DFT results

When Y2TeO6 in P2_12_12_1 is calculated with DFT-r2SCAN, the slope of Eg versus pressure is 42.1 meV/GPa, the calculated band-gap deformation potential dE_g/d ln V is -5.95 eV, the calculated rate of change of the minimum vertical gap with the natural logarithm of volume is -6.06 eV and the bulk modulus is 141 GPa.

We ran DFT-HSE06 on MgMnSiO4 in Pnma and found that its calculated bandgap energy is 4.55 eV.

When Ni5SnO4(BO3)2 in Pnma is calculated with r2SCAN+U shifted to the HSE06 gap, the RI at 589 nm (along a) is 2.00, the nb(589 nm) is 1.95 and the refractive index nc at 589 nm is 1.96.

When PdSnF6 in P-31c is calculated with DFT-r2SCAN, the in-plane electron effective mass m*ab is 11 m_0 and the electron m* (∥ c) is 22 m_0.